Simulation summary

SiO2 (amorphous), one HCl molecule by r2SCAN+rVV10 (remark: not checked against measurements; a learned potential made the glass) => overall permeation barrier along the optimal minimum-energy path (MEP) through the glass, referenced to the isolated gas species (5-cell median) 1.21 eV, E_perm incl. ZPE (top of easiest path through the glass vs. free gas, median of 5 cells) 1.28 eV, median diffusion barrier over 5 cells (highest point on the lowest-barrier path through the glass, relative to the lowest-energy site) 1.68 eV, ZPE-corrected diffusion barrier (highest point on the lowest-barrier path through the glass, relative to the most stable site, median of 5 cells) 1.70 eV
amorphous porous organosilicate (SiCOH) with a 2:3 molar ratio of methyl groups to silicon (Si27C18O45H54 structural model), one CH4 molecule, at the limiting aperture of a single model cell, centered 3.16 Å from the closest atom of the undeformed glass, with a nearest contact of 2.90 Å from diffusant H to network H by PBE0-D3(BJ) on r2SCAN+rVV10 geometries (remark: not checked against measurements; the glass is a bond-switching model) => permeation activation energy EP (maximum along the most favorable pathway through the glass, measured from the free gas) -0.16 eV, bottleneck energy of the easiest diffusion path through the glass, relative to the most stable site 0.06 eV
H-free a-SiO_xC_y with 9 at.% C (cell composition Si42C10O64), one Cl2 molecule by r2SCAN+rVV10 (remark: not checked against measurements; the glass is a bond-switching model; for the intact gas, which may also react with the glass; may be too low, as a cell with no path isn't counted; in some cells the top is approximate, as no saddle converged) => overall permeation barrier along the optimal minimum-energy path (MEP) through the glass, referenced to the isolated gas species (4-cell median) 0.79 eV, E_perm incl. ZPE (top of easiest path through the glass vs. free gas, median of 4 cells) 0.83 eV, median diffusion barrier over 4 cells (highest point on the lowest-barrier path through the glass, relative to the lowest-energy site) 1.42 eV, ZPE-corrected diffusion barrier (highest point on the lowest-barrier path through the glass, relative to the most stable site, median of 4 cells) 1.44 eV
a-C:H with a hydrogen content of 36 at.% (simulation cell C96H54), one HF molecule, bottleneck of one simulation box, all-C ring of size 27, nearest atom of the unperturbed glass 1.53 Å from the center, minimum guest–host separation r(H···H) = 1.69 Å by PBE0-D3(BJ) on r2SCAN+rVV10 geometries (remark: not checked against measurements; the glass is a bond-switching model) => permeation activation energy EP (maximum along the most favorable pathway through the glass, measured from the free gas) 0.76 eV, bottleneck energy of the easiest diffusion path through the glass, relative to the most stable site 1.11 eV